Simulation summary

r²SCAN gives Al3La2Ge in Pmm2 a La 5d projected DOS at the Fermi level (states/eV per La atom) of 0.72, a La 4f projected DOS at the Fermi level (states/eV per La atom) of 0.057, an Al 3p projected DOS at the Fermi level (states/eV per Al atom) of 0.18, a Ge 4s projected DOS at the Fermi level (states/eV per Ge atom) of 0.007 and a Ge 4p projected DOS at the Fermi level (states/eV per Ge atom) of 0.098.
r²SCAN predicts that Sc4GeAs2P in P2/m has a Sc 3d projected DOS at the Fermi level (states/eV per Sc atom) of 0.24, a Ge 4s projected DOS at the Fermi level (states/eV per Ge atom) of 0.003, a Ge 4p projected DOS at the Fermi level (states/eV per Ge atom) of 0.66, an As 4s projected DOS at the Fermi level (states/eV per As atom) of 0.003, an As 4p projected DOS at the Fermi level (states/eV per As atom) of 0.17 and a P 3p projected DOS at the Fermi level (states/eV per P atom) of 0.11.
r²SCAN predicts that Ni5IrGa6 in C2/m has a Ni 3d projected DOS at the Fermi level (states/eV per Ni atom) of 0.61, an Ir 5d projected DOS at the Fermi level (states/eV per Ir atom) of 0.77, a Ga 4s projected DOS at the Fermi level (states/eV per Ga atom) of 0.045 and a Ga 4p projected DOS at the Fermi level (states/eV per Ga atom) of 0.23.
r²SCAN predicts that AlZn3Sc6 in P21/m has a Sc 3d projected DOS at the Fermi level (states/eV per Sc atom) of 1.03, a Zn 3d projected DOS at the Fermi level (states/eV per Zn atom) of 0.020 and an Al 3p projected DOS at the Fermi level (states/eV per Al atom) of 0.15.
r2SCAN+rVV10 predicts that TaFeSe3 in Cmc21 has a Fe 3d projected DOS at the Fermi level (states/eV per Fe atom) of 0.29, a Ta 5d projected DOS at the Fermi level (states/eV per Ta atom) of 0.21 and a Se 4p projected DOS at the Fermi level (states/eV per Se atom) of 0.062.
r²SCAN gives Cu2Ca2Si3 in Cmcm a Ca 3d projected DOS at the Fermi level (states/eV per Ca atom) of 0.27, a Cu 3d projected DOS at the Fermi level (states/eV per Cu atom) of 0.13 and a Si 3p projected DOS at the Fermi level (states/eV per Si atom) of 0.33.
r²SCAN gives Zn2Ni3Si in Cmmm a Ni 3d projected DOS at the Fermi level (states/eV per Ni atom) of 0.53, a Zn 3d projected DOS at the Fermi level (states/eV per Zn atom) of 0.010 and a Si 3p projected DOS at the Fermi level (states/eV per Si atom) of 0.29.
r²SCAN gives AlFe2Y in Pmma an Y 4d projected DOS at the Fermi level (states/eV per Y atom) of 0.50, a Fe 3d projected DOS at the Fermi level (states/eV per Fe atom) of 0.45 and an Al 3p projected DOS at the Fermi level (states/eV per Al atom) of 0.28.
r²SCAN gives Mn2ZnC in P63/mmc a Mn 3d projected DOS at the Fermi level (states/eV per Mn atom) of 0.49, a Zn 3d projected DOS at the Fermi level (states/eV per Zn atom) of 0.011 and a C 2p projected DOS at the Fermi level (states/eV per C atom) of 0.083.
r²SCAN gives Cu2Mg7Ca3 in R-3m a Ca 3d projected DOS at the Fermi level (states/eV per Ca atom) of 0.79 and a Cu 3d projected DOS at the Fermi level (states/eV per Cu atom) of 0.061.
r²SCAN gives LaNiBN in P4/nmm a La 5d projected DOS at the Fermi level (states/eV per La atom) of 0.47, a La 4f projected DOS at the Fermi level (states/eV per La atom) of 0.097, a Ni 3d projected DOS at the Fermi level (states/eV per Ni atom) of 0.59, a B 2p projected DOS at the Fermi level (states/eV per B atom) of 0.26 and a N 2p projected DOS at the Fermi level (states/eV per N atom) of 0.12.
r²SCAN gives Fe10HfY in Pmmm an Y 4d projected DOS at the Fermi level (states/eV per Y atom) of 0.36, a Hf 5d projected DOS at the Fermi level (states/eV per Hf atom) of 0.33 and a Fe 3d projected DOS at the Fermi level (states/eV per Fe atom) of 0.43.